With PBE0-D3(BJ) on r2SCAN+rVV10 geometries, we obtain for the reaction Si-N + HBr → Si-Br + H-N of one molecule with one Si-N bond in silicon-rich hydrogenated amorphous silicon nitride (SiN:H) with 13% H (modelled as Si52N56H16) (at one 1.75 Å bond picked as typical, with the attacked Si bonded to 1 H and 3 N, and the leaving N to 3 Si at angles of 108° and 133° to the bond) (remark: the glass is a bond-switching model) a computed gap of the cell at Γ (before the molecule comes) of 4.08 eV, a computed gap of the cell at Γ (with the molecule beside it, before it reacts) of 4.04 eV and a computed gap of the cell at Γ (in the product) of 4.06 eV.
Calculations on the reaction Al-O + HF → Al-F + H-O of one molecule with one Al-O bond in amorphous MgAl2O4 network (breaking one 1.75 Å bond picked to give a low-energy product, where the target Al has 4 bonds to O and the outgoing O has 2 to Al and 1 to Mg, the breaking one meeting the others at 96° and 132°) with PBE0-D3(BJ) on r2SCAN+rVV10 geometries (remark: a learned potential made the glass; the molecule falls apart with no barrier; the attacked bond doesn't fully break) yield a computed gap of the cell at Γ (in the product) of 6.24 eV.
With PBE0-D3(BJ) on r2SCAN+rVV10 geometries, we obtain for the reaction Hf-O + HF → Hf-F + H-O of one molecule with one Hf-O bond in amorphous La2Hf2O7 network (at one 2.27 Å bond of the attacked HfO6 unit, selected for low transition-state energy, the leaving O bound to 2 Hf and 2 La at 90°, 97° and 171° from the bond) (remark: a learned potential made the glass; the molecule falls apart with no barrier; the attacked bond doesn't fully break) a computed gap of the cell at Γ (in the product) of 5.92 eV.
Calculations on the reaction Y-O + HBr → Y-Br + H-O of one molecule with one Y-O bond in amorphous Y2O3 (at one 2.2 Å bond picked for a low transition state, with the attacked Y bonded to 6 O, and the leaving O to 4 Y at angles of 92°, 113° and 136° to the bond) with PBE0-D3(BJ) on r2SCAN+rVV10 geometries (remark: a learned potential made the glass; the molecule falls apart with no barrier) yield a computed gap of the cell at Γ (in the product) of 5.87 eV.
With PBE0-D3(BJ) on r2SCAN+rVV10 geometries, we obtain for the reaction Si-N + CH3OH → Si-OCH3 + H-N of one molecule with one Si-N bond in amorphous SiBCN with 8 at.% H (Si28B24N54C8H10 model) (attack at the Si of one SiN4 unit, 1.79 Å bond taken as typical, leaving N shared by 3 Si at 114° and 132° to this bond) (remark: the glass is a bond-switching model; this glass's gap and easiest reactions may be those of defects) a computed gap of the cell at Γ (before the molecule comes) of 4.09 eV and a computed gap of the cell at Γ (with the molecule beside it, before it reacts) of 4.08 eV.
With PBE0-D3(BJ) on r2SCAN+rVV10 geometries, we obtain for the reaction La-O + H2O → La-OH + H-O of one molecule with one La-O bond in amorphous La2O3 network (attack at La 6-fold coordinated by O, leaving O 3-fold coordinated by La at 105° and 106° to the reacting bond, one 2.39 Å bond chosen for low product energy) (remark: a learned potential made the glass; the molecule falls apart with no barrier; the attacked bond doesn't fully break) a computed gap of the cell at Γ (in the product) of 5.70 eV.
With PBE0-D3(BJ) on r2SCAN+rVV10 geometries, we obtain for the reaction Zr-O + NH3 → Zr-NH2 + H-O of one molecule with one Zr-O bond in amorphous ZrSiO4 network (single site chosen for a low-energy TS and product: bond length 1.93 Å, Zr under attack bound to 7 O, departing O bound to 2 Zr with a bond angle of 116°) (remark: a learned potential made the glass) a computed gap of the cell at Γ (before the molecule comes) of 6.26 eV and a computed gap of the cell at Γ (with the molecule beside it, before it reacts) of 6.18 eV.
With r2SCAN+rVV10, we obtain for the reaction Te-O + NH3 → Te-NH2 + H-O of one molecule with one Te-O bond in amorphous TeO2 network (for one representative 2.03 Å Te–O bond, attacked Te coordinated by 4 O, leaving O by 2 Te, Te–O–Te angle 123°) (remark: a learned potential made the glass; the attacked bond doesn't fully break) a computed gap of the cell at Γ (at the transition state) of 2.85 eV.
With r2SCAN+rVV10, we obtain for the reaction Ge-Se + H2 → Ge-H + H-Se of one molecule with one Ge-Se bond in amorphous GeSe2 network (one site chosen for a low-lying TS, d(Ge–Se) = 2.56 Å, ∠Ge–Se–Ge = 111°, 2 Se on the attacked Ge, 2 Ge on the leaving Se) (remark: a learned potential made the glass; the highest of 2 saddles; a higher saddle may lie on the way) a computed gap of the cell at Γ (at the transition state) of 1.13 eV.
Calculations on the reaction Si-O + HBr → Si-Br + H-O of one molecule with one Si-O bond in fluorosilicate glass (SiOF) with 7% F (modelled as Si36F8O68) (at one 1.62 Å bond picked for a low transition state, with the attacked Si bonded to 1 F and 3 O, and the leaving O to 2 Si at an angle of 133° to the bond) with r2SCAN+rVV10 (remark: the glass is a bond-switching model) yield a computed gap of the cell at Γ (before the molecule comes) of 6.42 eV, a computed gap of the cell at Γ (with the molecule beside it, before it reacts) of 5.37 eV, a computed gap of the cell at Γ (at the transition state) of 4.73 eV and a computed gap of the cell at Γ (in the product) of 5.62 eV.
Calculations on the reaction Sr-O + HF → Sr-F + H-O of one molecule with one Sr-O bond in amorphous SrTiO3 (at one 2.66 Å bond picked for a low transition state, with the attacked Sr bonded to 7 O, and the leaving O to 1 Ti and 3 Sr at angles of 81°, 107° and 136° to the bond) with r2SCAN+rVV10 (remark: a learned potential made the glass) yield a computed gap of the cell at Γ (before the molecule comes) of 3.28 eV.
With PBE0-D3(BJ) on r2SCAN+rVV10 geometries, we obtain for the reaction W-O + H2 → W-H + H-O of one molecule with one W-O bond in amorphous WO3 (at one 2.02 Å bond picked as typical, with the attacked W bonded to 5 O, and the leaving O to 2 W at an angle of 170° to the bond) (remark: a learned potential made the glass; its cells are open ones, with large voids; reducing the cations instead may be far more favourable; the attacked bond doesn't fully break) a computed gap of the cell at Γ (at the transition state) of 3.21 eV and a computed gap of the cell at Γ (in the product) of 4.17 eV.